formula & symmetry & method & net spin moment [μ_B/atom] \\
\hline
YAP (yttrium monoaluminate) & - & r2SCAN & 0.00 \\
NaReO₂F₄ & P4̄2₁m & r2SCAN+rVV10 & 0.00 \\